{"compound": "YVO4", "space_group": "I41/amd", "method": "r2SCAN", "particle elongation (Gibbs–Wulff construction)": 1.72, "particle flatness (Wulff model)": 1, "percentage area of the main crystallographic form in the equilibrium habit [%]": 65, "average surface energy γ_avg of the Wulff particle [J m⁻²]": 0.79, "5 nm particle formation energy [eV/atom]": -3.201, "sphericity of the equilibrium crystal shape": 0.84}
{"compound": "Fe2Ni6P", "space_group": "Cmmm", "method": "LDA", "density [g cm⁻³]": 8.63, "DOS(EF) [per eV per atom]": 0.65}
{"compound": "tetragonal BiCu3Se4", "space_group": "#121", "method": "r2SCAN", "average volume per atom [Å³ per atom]": 23}
{"compound": "trigonal Li2ThI6", "space_group": "#162", "method": "r2SCAN+rVV10", "shear modulus G [GPa]": 11, "Young's modulus (Y) [GPa]": 28}
{"compound": "monoclinic Ca2Pt(OH)2S2", "space_group": "#12", "method": "HSE06", "calculated energy band gap [eV]": 1.7}
{"compound": "Na3GaO(O2)2", "space_group": "P-1", "method": "r2SCAN", "formation energy from the elements [eV/atom]": -1.3}
{"compound": "hexagonal Li2ThPt3", "space_group": "#191", "method": "r2SCAN", "shear modulus G [GPa]": 59, "Young's modulus (Y) [GPa]": 154}
{"compound": "orthorhombic KHf2S4", "space_group": "#62", "method": "r2SCAN", "shear modulus G [GPa]": 42, "Young's modulus (Y) [GPa]": 105}
{"compound": "CoIn3", "space_group": "P42/mnm", "system": "(100) surface, no spin", "method": "r2SCAN+rVV10", "specific surface energy [J m⁻²]": 1.2}
{"compound": "PrCuO2", "space_group": "R-3m", "method": "r2SCAN", "average surface energy γ_avg of the Wulff particle [J m⁻²]": 0.74, "percentage area of the main crystallographic form in the equilibrium habit [%]": 85, "particle flatness (Wulff model)": 1, "particle elongation (Gibbs–Wulff construction)": 1.49, "sphericity of the equilibrium crystal shape": 0.84, "5 nm particle formation energy [eV/atom]": -2.279}
{"compound": "monoclinic Sr3IrO6", "space_group": "#14", "method": "HSE06", "calculated minimum direct energy gap [eV]": 2.08}
{"compound": "tetragonal Ca3Ga2Te2O12", "space_group": "#122", "method": "r2SCAN", "density [g cm⁻³]": 4.89, "energy above the convex hull of competing phases [meV per atom]": 39, "cohesion energy [eV/atom]": 4.80}
{"compound": "orthorhombic Ni2(Se2O7)(SeO4)", "space_group": "#38", "method": "r2SCAN+U+rVV10", "shear modulus G [GPa]": 24, "Young's modulus (Y) [GPa]": 63}
{"compound": "monoclinic W3Te2Se4", "space_group": "#12", "method": "r2SCAN+rVV10", "density [g cm⁻³]": 8.89, "energy above the convex hull of competing phases [meV per atom]": 53, "cohesion energy [eV/atom]": 4.95, "DOS(EF) [per eV per atom]": 0.19}
{"compound": "FrAc2SbTe2", "space_group": "P-3m1", "method": "r2SCAN+D4", "bulk modulus B0 [GPa]": 32}
{"compound": "Ta21Se4S3", "space_group": "Pmm2", "method": "r2SCAN", "formation energy from the elements [eV/atom]": -0.5}
{"compound": "InAl3P4", "space_group": "P-43m", "method": "a search for surface states (r2SCAN)", "calculated extension of empty surface states into the gap from the conduction band edge [eV]": 0.46, "calculated extent of occupied surface states into the band gap [eV]": 0.02, "calculated part of the energy gap Eg taken up by surface states [eV]": 0.48}
{"compound": "monoclinic CsIn2Te4", "space_group": "#12", "method": "r2SCAN+rVV10", "density [g cm⁻³]": 5.32, "cohesion energy [eV/atom]": 2.92}
{"compound": "orthorhombic Zr2GaSi3(111) surface", "space_group": "#51", "method": "r2SCAN", "workfunction [eV]": 4.0}
{"compound": "orthorhombic MoRe2B", "space_group": "#63", "method": "r2SCAN", "formation energy from the elements [eV/atom]": -0.3}
{"compound": "hexagonal BeSi2C3", "space_group": "#194", "system": "neutral Si vacancy, Si-rich", "method": "r2SCAN", "energy of formation [eV]": 4.6}
{"compound": "rhombohedral Ba14AcBi6In6PaO42", "space_group": "#148", "method": "r2SCANh", "calculated energy band gap [eV]": 2.1}
{"compound": "triclinic GdCuGe24Si32P5H", "space_group": "#1", "method": "HSEsol", "formation energy from the elements [eV/atom]": 0.0}
{"compound": "triclinic EuAg7ZnIn7Te12Se4", "space_group": "#1", "method": "r2SCANh", "average volume per atom [Å³ per atom]": 32}